{"formula": "monoclinic wolframite-type CuWO4", "sg": "P2/c", "case": "+1% biaxial strain in the (010) plane", "xc": "GGA-PBEsol", "remark": "not the ground state; doubtful: two programs disagree under PBEsol", "density of states within about 0.4 eV of the Fermi level [states/eV per atom]": 0.306, "spin polarisation near the Fermi level [%]": -36.86, "mean in-plane stress, positive in tension [GPa]": 1.665}
{"formula": "hexagonal tantalum nitride (TaN)", "sg": "P63/mmc, hexagonal", "xc": "SG4", "density of states within about 0.4 eV of the Fermi level [states/eV per atom]": 0.267}
{"formula": "monoclinic TaPt2S5Te", "sg": "Cm, monoclinic", "xc": "BEEF-vdW", "density of states within about 0.4 eV of the Fermi level [states/eV per atom]": 0.310}
{"formula": "tetragonal titanium iridium platinum germanide Ti2IrPtGe2", "sg": "P-4m2, tetragonal", "xc": "r²SCAN", "density of states within about 0.4 eV of the Fermi level [states/eV per atom]": 0.840, "shear modulus (Hill average) [GPa]": 50.94, "Young's modulus (Hill average) [GPa]": 139.1, "highest zone-centre vibration of the computed cell [cm⁻¹]": 283.3, "energy of mixing from TiPtGe and TiIrGe in the F-43m structure [meV/atom]": -3.701, "Poisson's ratio (Hill average)": 0.365}
{"formula": "Pd9InSb2", "sg": "P-3m1", "case": "on the lattice of Ni9InSb2", "xc": "GGA-PBEsol", "density of states within about 0.4 eV of the Fermi level [states/eV per atom]": 0.235}
{"formula": "WPt4Pd", "sg": "Pmmm", "xc": "r²SCAN", "density of states within about 0.4 eV of the Fermi level [states/eV per atom]": 0.834}
{"formula": "tetragonal Sc3SiN", "sg": "P4/mbm, tetragonal", "xc": "LDA", "density of states within about 0.4 eV of the Fermi level [states/eV per atom]": 0.632}
{"formula": "tetragonal intermetallic Pt2AlGa", "sg": "P4/mmm, tetragonal", "xc": "r²SCAN", "density of states within about 0.4 eV of the Fermi level [states/eV per atom]": 0.375, "highest zone-centre vibration of the computed cell [cm⁻¹]": 248.3}
{"formula": "monoclinic Ba2MgInAu4Zn4", "sg": "C2/m, monoclinic", "xc": "GGA-PBEsol", "density of states within about 0.4 eV of the Fermi level [states/eV per atom]": 0.442, "highest zone-centre vibration of the computed cell [cm⁻¹]": 218.9, "energy of mixing from BaMgAu2Zn2 and BaInAu2Zn2 in the P-3m1 structure [meV/atom]": -0.557}
{"formula": "monoclinic V2Pt2S6TeSe", "sg": "Cm, monoclinic", "xc": "rVV10", "density of states within about 0.4 eV of the Fermi level [states/eV per atom]": 0.402, "spin polarisation near the Fermi level [%]": 54.86, "largest spin moment on one atom [μB]": 1.087}
{"formula": "orthorhombic Ba4Ag3AuAs2P2", "sg": "Imm2, orthorhombic", "xc": "GGA-PBEsol", "remark": "doubtful: it relaxed to a cell whose proportions differ from the given one's by over 8%", "density of states within about 0.4 eV of the Fermi level [states/eV per atom]": 0.152, "energy of mixing from Ba2Ag2AsP and Ba2Au2AsP in the P-6m2 structure [meV/atom]": 2.182}
{"formula": "orthorhombic intermetallic La2AlZn", "sg": "Cmmm, orthorhombic", "xc": "HSE", "density of states within about 0.4 eV of the Fermi level [states/eV per atom]": 0.638, "highest zone-centre vibration of the computed cell [cm⁻¹]": 232.1}